Within HSE06, Sr$_{2}$ZnO$_{2}$Cl$_{2}$ (No. 139) is found to have an enthalpy of formation of -2.37 eV/atom.

SnTiSe$_{2}$Te$_{2}$ (No. 156) was studied in HSE06+D3(BJ), where its enthalpy of formation equals -0.62 eV/atom.